Relaxed structures from a DFT study of an In vacancy near the interface of Al2O3 on In-terminated InP(001)

They can include metastable forms and reference structures, such as a clean host or a free molecule. Learned potentials proposed many of the starting structures, and made any amorphous part.

A periodic cell (Al58H2In55O98P48, charge -2, net moment 1 μB), relaxed in r2SCAN:
261
Lattice="11.8136 0 0 0 11.8136 0 0.3338 0.4991 31.6408" pbc="T T T"
In 6.456 5.727 0.018
In 0.503 0.125 0.105
O 7.908 10.845 0.111
In 8.989 3.068 0.172
In 11.491 6.322 0.181
In 2.767 3.325 0.251
In 6.081 0.038 0.444
In 2.946 9.093 1.021
In 8.94 9.24 0.955
P 4.528 4.763 1.561
P 7.415 1.787 1.711
P 10.297 4.656 1.704
P 1.554 1.721 1.83
P 1.362 7.413 1.847
P 7.322 7.491 1.777
P 10.655 10.792 1.893
P 4.561 10.645 2.05
In 8.967 0.326 3.25
In 11.828 3.196 3.22
In 5.901 3.283 3.18
In 3.065 6.077 3.246
In 8.856 6.099 3.285
In 2.98 0.336 3.421
In 5.99 8.999 3.404
In 0.062 9.112 3.356
P 1.554 4.624 4.705
P 10.364 7.587 4.731
P 7.524 10.563 4.702
P 4.551 1.783 4.772
P 10.392 1.775 4.773
P 7.39 4.644 4.764
P 4.429 7.584 4.798
P 1.561 10.568 4.814
In 6.027 0.209 6.22
In 0.074 6.131 6.2
In 11.786 0.175 6.288
In 2.996 3.179 6.264
In 8.91 3.199 6.274
In 5.965 6.145 6.276
In 3.013 9.105 6.307
In 9.011 9.152 6.285
P 1.493 1.714 7.694
P 7.443 1.71 7.713
P 4.479 4.659 7.724
P 10.412 4.68 7.703
P 1.492 7.633 7.715
P 7.432 7.67 7.686
P 4.523 10.583 7.714
P 10.212 10.745 7.808
In 8.916 6.183 9.145
In 11.751 9.197 9.1
In 2.996 0.251 9.155
In 5.978 3.174 9.217
In 2.987 6.155 9.185
In 11.772 3.105 9.253
In 6.055 9.191 9.268
P 10.185 1.546 10.452
P 7.621 10.772 10.454
P 1.482 4.685 10.624
P 7.461 4.694 10.643
P 4.498 7.624 10.624
P 10.377 7.656 10.643
P 1.475 10.601 10.615
P 4.471 1.71 10.662
In 11.746 0.314 12.028
In 9.011 3.143 12.003
In 2.948 9.084 12.027
In 8.819 9.185 12.009
In 6.066 12 12.01
In 2.968 3.215 12.075
In 5.984 6.166 12.123
In 11.835 6.162 12.122
P 4.46 10.559 13.439
P 1.462 1.774 13.55
P 7.455 1.778 13.523
P 4.473 4.664 13.566
P 10.377 4.651 13.607
P 7.498 7.621 13.612
P 1.504 7.652 13.607
P 10.33 10.568 13.571
In 3.009 0.25 14.849
In 5.967 9.176 14.924
In 8.9 0.307 15.01
In 5.943 3.166 15.02
In 2.989 6.128 15.015
In 11.828 3.201 15.127
In 8.931 6.086 15.124
In 11.737 9.055 15.064
P 1.395 10.746 16.348
P 4.614 1.473 16.418
P 4.596 7.592 16.425
P 7.267 10.772 16.444
P 10.385 1.657 16.633
P 7.409 4.575 16.616
P 1.552 4.701 16.571
P 10.475 7.457 16.714
In 2.944 9.121 17.416
In 8.795 9.122 17.511
In 3.026 2.933 17.623
In 6.305 6.431 17.935
In 0.3 0.438 18.141
In 8.818 2.992 18.134
In 6.022 0.351 18.404
In 0.434 6.161 18.411
O 1.484 7.935 18.359
O 7.288 8.096 18.596
O 1.493 2.02 18.773
O 7.748 1.4 19.134
O 4.408 3.296 19.148
H 9.567 4.037 19.298
O 2.649 10.138 19.3
O 8.594 10.229 19.355
O 3.345 5.971 19.664
Al 1.29 8.989 19.732
O 4.299 0.66 19.754
O 5.595 10.212 19.815
O 0.659 4.591 19.893
Al 7.108 9.283 19.904
Al 4.567 4.806 19.98
O 6.042 5.809 19.958
O 11.397 9.336 19.995
O 11.506 11.781 20.084
Al 1.083 2.914 20.218
Al 10.07 10.646 20.307
Al 3.95 10.822 20.306
O 11.682 6.94 20.63
Al 4.338 2.214 20.724
Al 7.919 1.408 20.937
O 11.377 2.458 21.006
O 6.208 2.166 21.122
Al 3.039 6.788 21.132
O 2.226 8.311 21.096
O 2.551 2.917 21.219
O 9.488 0.446 21.327
Al 0.393 5.485 21.377
O 7.121 8.221 21.38
Al 6.155 6.703 21.522
Al 10.928 8.332 21.495
O 4.708 4.006 21.577
O 9.533 9.547 21.61
O 8.487 3.049 21.698
Al 11.339 0.779 21.769
O 3.145 10.632 21.985
Al 10.215 3.243 22.128
Al 6.648 3.665 22.115
O 2.06 5.63 22.127
O 4.492 6.894 22.134
O 7.259 11.944 22.13
O 4.227 1.167 22.338
O 10.872 4.877 22.392
O 1.197 0.888 22.543
O 6.868 5.431 22.55
Al 3.02 4.057 22.577
O 9.818 7.381 22.634
Al 2.12 9.24 22.618
Al 8.426 8.563 22.673
O 0.3 9.046 22.68
Al 5.905 1.062 22.794
Al 8.908 11.509 22.996
Al 2.813 12.119 22.988
O 10.804 11.461 23.205
O 10.923 2.305 23.459
O 6.44 2.669 23.568
Al 10.19 6.007 23.64
O 1.565 3.705 23.76
O 2.84 8.089 23.786
Al 0.976 2.022 23.95
O 4.098 4.727 23.869
O 8.494 9.978 23.857
Al 3.771 6.545 23.966
O 7.564 7.698 24.022
Al 11.726 10.216 23.976
O 8.763 1.104 24.148
Al 7.16 6.012 24.246
O 1.742 10.321 24.239
O 8.871 5.185 24.446
O 2.738 1.207 24.541
O 6.087 0.421 24.573
O 11.662 6.341 24.595
Al 7.26 1.728 24.791
Al 1.127 5.083 24.864
O 5.267 6.839 24.851
Al 10.227 1.632 25.097
Al 8.128 8.95 25.286
Al 2.353 8.96 25.251
O 12.014 1.406 25.411
Al 4.981 4.522 25.383
O 6.718 4.752 25.417
O 2.559 5.939 25.382
O 10.948 9.555 25.409
O 6.314 9.559 25.576
O 9.4 7.582 25.762
Al 8.451 4.124 25.901
Al 11.315 7.751 25.875
O 10.149 3.312 25.986
Al 5.365 8.157 26.049
Al 6.036 11.235 26.047
Al 3.645 1.37 26.059
O 4.567 2.936 26.125
O 7.761 2.49 26.238
O 0.995 4.26 26.448
O 1.197 8.301 26.382
O 3.685 8.734 26.365
O 9.682 0.457 26.484
O 4.521 11.788 26.735
O 8.543 9.721 26.89
Al 10.225 10.513 26.884
Al 0.714 0.958 26.996
O 4.459 5.304 27.001
Al 2.578 5.069 27.141
Al 11.369 3.576 27.248
O 11.057 6.519 27.203
Al 9.291 6.637 27.244
O 6.524 7.444 27.238
O 12.03 11.156 27.239
O 2.354 1.42 27.308
O 8.602 5.044 27.442
O 6.896 12.075 27.399
Al 8.382 1.282 27.591
Al 2.559 8.068 27.752
Al 4.779 3.621 27.891
O 11.5 1.976 28.041
O 1.887 6.407 28.108
Al 7.618 8.861 28.249
Al 5.522 6.312 28.264
O 3.039 3.773 28.361
O 10.775 9.419 28.414
O 4.119 7.522 28.541
Al 5.359 12.132 28.539
O 4.857 2.046 28.615
O 6.122 4.612 28.64
Al 12.048 6.12 28.572
O 6.035 9.677 28.602
O 8.514 2.672 28.749
O 8.806 7.475 28.659
O 11.646 4.413 28.824
Al 0.379 10.352 28.778
Al 3.037 1.9 28.945
Al 7.851 4.252 28.918
O 1.97 9.505 28.857
O 9.199 12.126 29.035
O 3.66 11.921 29.334
Al 10.654 1.21 29.432
Al 5.141 8.541 29.567
Al 9.974 8.405 29.681
O 8.435 9.546 29.746
O 11.431 7.103 29.813
O 6.1 7.086 29.921
O 11.779 11.694 29.905
Al 2.994 10.484 29.981
Al 8.038 11.214 30.007
O 6.432 12.012 30.02
O 1.71 2.132 30.136
Al 0.557 3.486 30.189
O 8.111 4.839 30.612
O 10.894 2.481 30.726
O 4.147 9.355 30.715
H 4.249 3.019 30.844
O 1.282 4.741 31.185
O 10.365 8.481 31.423
O 2.098 10.825 31.44

A periodic cell (Al58H2In55O98P48, charge -2, net moment 1 μB), relaxed in r2SCAN:
261
Lattice="11.8136 0 0 0 11.8136 0 0.3338 0.4991 31.6408" pbc="T T T"
In 6.452 5.738 0.02
In 0.498 0.137 0.102
O 7.899 10.854 0.113
In 8.981 3.073 0.175
In 11.482 6.332 0.184
In 2.759 3.333 0.254
In 6.074 0.051 0.444
In 2.935 9.103 1.021
In 8.928 9.247 0.955
P 4.513 4.781 1.554
P 7.408 1.795 1.718
P 10.282 4.673 1.706
P 1.534 1.734 1.832
P 7.304 7.508 1.781
P 1.347 7.429 1.855
P 10.647 10.798 1.888
P 4.543 10.662 2.048
In 11.811 3.216 3.221
In 5.884 3.299 3.176
In 3.053 6.09 3.247
In 8.967 0.326 3.253
In 8.834 6.109 3.288
In 2.967 0.355 3.421
In 5.971 9.023 3.406
In 0.047 9.128 3.362
P 1.536 4.643 4.707
P 10.352 7.6 4.74
P 7.485 10.603 4.708
P 4.536 1.798 4.761
P 10.349 1.82 4.774
P 7.374 4.656 4.757
P 4.409 7.607 4.797
P 1.543 10.585 4.829
In 11.818 0.299 6.244
In 11.862 6.125 6.216
In 8.901 9.117 6.245
In 6.058 0.328 6.27
In 3 3.204 6.252
In 8.795 3.163 6.322
In 5.939 6.144 6.261
In 3.012 9.131 6.323
P 1.522 1.734 7.713
P 10.394 4.648 7.689
P 4.487 4.652 7.725
P 1.501 7.623 7.716
P 7.416 7.641 7.704
P 4.548 10.598 7.7
P 10.394 10.573 7.689
P 7.611 1.545 7.835
In 6.052 3.098 9.102
In 8.931 6.151 9.147
In 3.024 0.236 9.157
In 3.007 6.136 9.187
In 11.831 9.118 9.219
In 11.771 3.107 9.259
In 6.053 9.192 9.268
P 10.232 1.499 10.457
P 7.668 10.725 10.452
P 4.514 1.709 10.628
P 1.503 4.667 10.627
P 7.464 4.65 10.612
P 4.518 7.606 10.625
P 10.38 7.61 10.678
P 1.518 10.598 10.651
In 9.019 3.112 11.976
In 2.987 9.061 12.048
In 8.827 9.153 12.039
In 6.102 11.998 11.976
In 11.78 0.31 12.062
In 3.007 3.19 12.059
In 6.011 6.129 12.106
In 11.862 6.125 12.143
P 4.508 10.549 13.43
P 7.48 1.755 13.518
P 1.509 1.762 13.561
P 4.496 4.644 13.561
P 10.39 4.61 13.602
P 1.527 7.633 13.615
P 7.512 7.58 13.621
P 10.354 10.543 13.579
In 3.05 12.042 14.85
In 5.993 9.153 14.926
In 8.922 0.285 15.01
In 5.965 3.147 15.015
In 3.014 6.106 15.016
In 11.852 3.178 15.128
In 8.955 6.053 15.126
In 11.76 9.036 15.074
P 1.423 10.733 16.346
P 4.638 1.461 16.423
P 4.614 7.576 16.428
P 7.286 10.754 16.445
P 10.405 1.636 16.634
P 7.428 4.554 16.619
P 1.57 4.686 16.57
P 10.492 7.435 16.716
In 2.963 9.105 17.423
In 8.813 9.105 17.513
In 3.041 2.917 17.622
In 6.325 6.415 17.934
In 0.322 0.422 18.143
In 8.838 2.972 18.134
In 6.035 0.338 18.407
In 0.45 6.148 18.407
O 1.495 7.926 18.36
O 7.302 8.084 18.596
O 1.504 2.012 18.775
O 7.758 1.389 19.136
O 4.415 3.292 19.149
H 9.588 4.018 19.297
O 2.657 10.131 19.302
O 8.603 10.22 19.354
O 3.349 5.967 19.665
Al 1.295 8.982 19.732
O 4.308 0.655 19.756
O 5.604 10.206 19.81
O 0.666 4.586 19.894
Al 7.117 9.275 19.901
Al 4.572 4.802 19.98
O 6.048 5.804 19.958
O 11.402 9.331 19.991
O 11.515 11.776 20.085
Al 1.091 2.908 20.218
Al 10.076 10.642 20.307
Al 3.958 10.818 20.307
O 11.693 6.939 20.633
Al 4.345 2.21 20.725
Al 7.926 1.405 20.938
O 11.384 2.454 21.007
O 6.215 2.163 21.121
Al 3.044 6.786 21.132
O 2.232 8.309 21.097
O 2.558 2.914 21.221
O 9.495 0.443 21.326
Al 0.4 5.482 21.378
O 7.127 8.218 21.379
Al 6.16 6.7 21.521
Al 10.934 8.328 21.495
O 4.715 4.003 21.578
O 9.54 9.544 21.61
O 8.493 3.047 21.697
Al 11.345 0.774 21.768
O 3.151 10.631 21.985
Al 10.221 3.24 22.127
Al 6.653 3.663 22.114
O 2.067 5.628 22.128
O 4.497 6.893 22.133
O 7.265 11.942 22.131
O 4.233 1.165 22.34
O 10.878 4.875 22.391
O 1.202 0.886 22.545
O 6.874 5.429 22.549
Al 3.026 4.055 22.579
O 9.821 7.379 22.635
Al 2.124 9.24 22.618
Al 8.43 8.562 22.673
O 0.305 9.046 22.681
Al 5.911 1.06 22.796
Al 8.913 11.509 22.997
Al 2.818 12.119 22.99
O 10.809 11.461 23.205
O 10.928 2.306 23.461
O 6.447 2.668 23.567
Al 10.195 6.004 23.638
O 1.568 3.705 23.762
O 2.843 8.089 23.787
O 4.102 4.729 23.869
O 8.497 9.976 23.856
Al 0.979 2.022 23.951
Al 3.773 6.545 23.963
O 7.564 7.698 24.021
Al 11.731 10.216 23.977
O 8.768 1.104 24.149
Al 7.169 6.01 24.244
O 1.746 10.322 24.238
O 8.876 5.185 24.446
O 2.742 1.21 24.541
O 6.092 0.422 24.575
O 11.664 6.341 24.596
Al 7.266 1.729 24.791
Al 1.13 5.082 24.865
O 5.266 6.837 24.854
Al 10.23 1.635 25.1
Al 2.356 8.96 25.251
Al 8.128 8.952 25.286
O 12.017 1.407 25.413
Al 4.982 4.537 25.387
O 6.722 4.756 25.419
O 2.562 5.939 25.382
O 10.95 9.558 25.41
O 6.314 9.561 25.575
O 9.399 7.586 25.761
Al 8.453 4.127 25.904
Al 11.316 7.753 25.874
O 10.151 3.316 25.987
Al 5.365 8.159 26.048
Al 6.036 11.238 26.05
Al 3.646 1.379 26.061
O 4.566 2.947 26.127
O 7.764 2.492 26.238
O 1.198 8.304 26.382
O 3.686 8.737 26.367
O 9.683 0.461 26.488
O 0.996 4.264 26.45
O 4.522 11.796 26.736
O 8.542 9.725 26.889
Al 10.225 10.516 26.884
Al 0.715 0.964 27
O 4.459 5.313 27.006
Al 2.577 5.075 27.144
Al 11.369 3.582 27.25
O 11.057 6.526 27.205
Al 9.291 6.642 27.246
O 6.522 7.45 27.24
O 12.031 11.161 27.241
O 2.354 1.429 27.309
O 8.603 5.049 27.443
O 6.895 12.079 27.401
Al 8.381 1.286 27.593
Al 2.558 8.074 27.754
Al 4.779 3.629 27.893
O 11.499 1.982 28.043
O 1.885 6.413 28.11
Al 7.614 8.867 28.249
Al 5.52 6.321 28.268
O 3.04 3.781 28.365
O 10.772 9.427 28.416
O 4.116 7.53 28.546
Al 5.356 12.14 28.538
O 4.856 2.053 28.616
O 6.121 4.62 28.643
Al 12.047 6.128 28.575
O 6.032 9.685 28.602
O 8.804 7.482 28.659
O 8.513 2.679 28.75
O 11.643 4.421 28.826
Al 0.376 10.359 28.78
Al 3.036 1.91 28.948
Al 7.851 4.259 28.92
O 1.967 9.511 28.859
O 9.194 12.133 29.038
O 3.657 11.93 29.334
Al 10.649 1.219 29.433
Al 5.138 8.551 29.569
Al 9.969 8.413 29.682
O 8.43 9.554 29.746
O 11.43 7.114 29.815
O 6.101 7.097 29.921
O 11.774 11.702 29.907
Al 2.992 10.493 29.981
Al 8.032 11.221 30.008
O 6.426 12.02 30.021
O 1.705 2.142 30.136
Al 0.551 3.494 30.192
O 8.107 4.847 30.614
O 10.888 2.49 30.728
O 4.143 9.364 30.718
H 4.241 3.013 30.857
O 1.274 4.75 31.188
O 10.354 8.485 31.425
O 2.091 10.835 31.438

A periodic cell (Al58H2In55O98P48, charge -2, net moment 1 μB), relaxed in r2SCAN:
261
Lattice="11.8136 0 0 0 11.8136 0 0.3338 0.4991 31.6408" pbc="T T T"
In 6.462 5.72 0.015
In 0.47 0.135 0.107
O 7.852 10.815 0.137
In 8.956 3.062 0.207
In 11.442 6.308 0.209
In 2.696 3.322 0.32
In 6.042 0.047 0.459
In 2.905 9.104 1.028
In 8.896 9.221 0.99
P 4.458 4.813 1.533
P 7.371 1.792 1.738
P 10.238 4.663 1.76
P 7.284 7.457 1.8
P 1.422 1.735 1.885
P 1.302 7.441 1.862
P 10.623 10.795 1.889
P 4.492 10.678 2.071
In 5.796 3.315 3.151
In 2.991 6.087 3.245
In 8.955 0.321 3.267
In 11.683 3.176 3.334
In 8.786 6.075 3.361
In 5.94 9.005 3.37
In 11.82 9.126 3.376
In 2.899 0.371 3.451
P 1.481 4.638 4.718
P 7.477 10.55 4.651
P 4.518 1.779 4.752
P 7.297 4.596 4.785
P 4.346 7.641 4.771
P 10.329 7.608 4.792
P 10.13 1.848 4.941
P 1.452 10.609 4.881
In 6.353 0.516 6.242
In 3.005 3.218 6.197
In 11.809 6.083 6.246
In 5.871 6.159 6.188
In 8.861 9.142 6.241
In 11.722 0.345 6.257
In 3.018 9.194 6.318
In 8.23 2.909 6.606
P 10.235 4.541 7.59
P 4.65 10.717 7.578
P 1.541 1.714 7.681
P 4.447 4.692 7.698
P 7.431 7.597 7.674
P 1.479 7.651 7.678
P 10.272 10.674 7.899
In 6.318 3.27 8.836
P 8.931 0.212 9.124
In 3.131 0.275 9.096
In 11.778 3.162 9.066
In 8.987 6.133 9.124
In 2.983 6.174 9.134
In 6.019 9.184 9.071
In 11.891 9.126 9.209
P 4.704 1.822 10.415
P 10.304 1.454 10.492
P 7.71 10.671 10.487
P 1.502 4.628 10.576
P 7.492 4.727 10.635
P 4.564 7.64 10.579
P 10.46 7.588 10.643
P 1.621 10.61 10.592
In 6.1 0.336 11.939
In 3.119 3.186 11.931
In 8.944 3.152 11.986
In 3.043 9.066 12.027
In 11.922 6.099 12.127
In 6.033 6.181 12.11
In 9.007 9.084 12.082
In 11.908 11.995 12.1
P 4.596 10.58 13.352
P 1.576 1.785 13.463
P 7.511 1.757 13.544
P 4.52 4.655 13.518
P 10.435 4.575 13.557
P 1.572 7.635 13.589
P 7.546 7.626 13.606
P 10.418 10.54 13.618
In 3.101 0.243 14.796
In 6.041 9.203 14.929
In 8.963 0.286 15.046
In 5.966 3.177 15.023
In 3.05 6.102 15.007
In 11.915 3.162 15.101
In 8.993 6.048 15.097
In 11.825 9.007 15.115
P 1.49 10.742 16.317
P 4.655 1.466 16.406
P 4.652 7.593 16.398
P 7.32 10.774 16.465
P 10.461 1.642 16.626
P 7.46 4.564 16.601
P 1.601 4.686 16.555
P 10.517 7.415 16.715
In 2.998 9.103 17.436
In 8.856 9.116 17.526
In 3.055 2.91 17.62
In 6.349 6.423 17.929
In 8.87 2.974 18.13
In 0.358 0.393 18.157
O 1.511 7.928 18.349
In 6.052 0.358 18.429
In 0.466 6.138 18.412
O 7.325 8.094 18.586
O 1.517 2.008 18.772
O 7.794 1.401 19.137
O 4.428 3.288 19.145
H 9.629 4.045 19.265
O 2.654 10.136 19.301
O 8.61 10.229 19.362
O 3.361 5.966 19.661
Al 1.3 8.972 19.732
O 4.309 0.654 19.758
O 5.603 10.194 19.814
O 0.688 4.58 19.9
O 6.06 5.806 19.949
Al 7.125 9.276 19.9
Al 4.585 4.8 19.976
O 11.404 9.322 19.984
O 11.534 11.769 20.098
Al 1.103 2.9 20.222
Al 10.088 10.642 20.315
Al 3.961 10.815 20.311
O 11.713 6.937 20.64
Al 4.354 2.208 20.73
Al 7.944 1.405 20.943
O 11.394 2.451 21.006
O 6.227 2.156 21.115
Al 3.057 6.783 21.132
O 2.245 8.308 21.095
O 2.571 2.907 21.224
O 9.509 0.439 21.332
Al 0.414 5.477 21.383
O 7.139 8.212 21.373
Al 6.171 6.696 21.52
Al 10.942 8.323 21.498
O 4.727 3.999 21.573
O 9.551 9.54 21.614
O 8.506 3.045 21.694
Al 11.355 0.775 21.785
O 3.157 10.629 21.989
Al 10.233 3.237 22.13
Al 6.661 3.656 22.113
O 2.082 5.625 22.129
O 4.509 6.891 22.132
O 7.277 11.936 22.128
O 4.244 1.16 22.343
O 10.889 4.871 22.393
O 6.882 5.422 22.544
O 1.211 0.884 22.552
Al 3.032 4.05 22.584
O 9.827 7.372 22.634
Al 2.131 9.237 22.62
Al 8.437 8.555 22.674
O 0.312 9.043 22.68
Al 5.922 1.049 22.797
Al 8.922 11.5 23.002
Al 2.827 12.118 22.996
O 10.816 11.452 23.214
O 10.936 2.292 23.458
O 6.459 2.656 23.562
Al 10.201 5.998 23.642
O 1.571 3.701 23.764
O 2.847 8.082 23.787
O 4.109 4.723 23.868
O 8.499 9.967 23.858
Al 0.988 2.015 23.962
Al 3.773 6.538 23.965
O 7.562 7.69 24.017
Al 11.736 10.207 23.985
O 8.774 1.095 24.151
Al 7.177 5.999 24.241
O 1.751 10.314 24.242
O 8.879 5.174 24.441
O 2.746 1.212 24.546
O 6.098 0.411 24.574
O 11.667 6.334 24.602
Al 7.27 1.718 24.793
Al 1.132 5.074 24.875
O 5.262 6.825 24.864
Al 10.233 1.625 25.105
Al 8.123 8.943 25.288
Al 2.358 8.951 25.255
O 12.018 1.399 25.42
Al 4.98 4.55 25.398
O 6.724 4.75 25.418
O 2.566 5.929 25.387
O 10.95 9.549 25.415
O 6.308 9.554 25.576
O 9.396 7.575 25.761
Al 8.454 4.117 25.903
Al 11.315 7.746 25.881
O 10.154 3.309 25.981
Al 3.639 1.386 26.073
O 4.56 2.954 26.136
Al 5.361 8.151 26.055
Al 6.027 11.232 26.054
O 7.764 2.484 26.239
O 1.198 8.296 26.383
O 3.684 8.731 26.373
O 9.678 0.45 26.494
O 0.995 4.257 26.459
O 4.513 11.798 26.736
O 8.537 9.714 26.892
Al 10.22 10.505 26.893
Al 0.707 0.959 27.014
O 4.456 5.315 27.02
Al 2.573 5.072 27.16
O 11.055 6.526 27.214
O 6.519 7.445 27.245
O 12.025 11.154 27.249
O 2.345 1.435 27.32
Al 11.362 3.578 27.255
Al 9.288 6.638 27.25
O 8.607 5.04 27.44
O 6.884 12.074 27.404
Al 8.374 1.271 27.597
Al 2.552 8.072 27.764
Al 4.777 3.628 27.904
O 11.482 1.977 28.048
O 1.876 6.412 28.119
Al 5.519 6.318 28.281
Al 7.605 8.858 28.254
O 3.039 3.784 28.383
O 10.764 9.419 28.428
Al 5.346 12.14 28.547
O 4.848 2.053 28.628
O 6.128 4.613 28.644
Al 12.038 6.126 28.591
O 4.109 7.528 28.555
O 6.022 9.679 28.607
O 8.529 2.667 28.74
O 8.797 7.473 28.663
O 11.632 4.418 28.829
Al 0.363 10.358 28.794
Al 7.859 4.244 28.918
O 1.957 9.51 28.865
Al 3.025 1.915 28.965
O 9.171 12.118 29.052
O 3.645 11.93 29.337
Al 10.618 1.223 29.438
Al 5.129 8.548 29.581
Al 9.955 8.406 29.696
O 11.413 7.105 29.834
O 8.417 9.543 29.751
O 6.096 7.093 29.924
O 11.75 11.705 29.91
Al 2.981 10.493 29.986
Al 8.01 11.206 30.027
O 6.41 12.016 30.031
O 1.681 2.143 30.144
Al 0.522 3.49 30.205
O 8.116 4.826 30.609
O 10.859 2.489 30.738
O 4.131 9.364 30.728
H 4.17 2.936 30.952
O 1.227 4.749 31.208
O 10.323 8.471 31.443
O 2.072 10.84 31.436
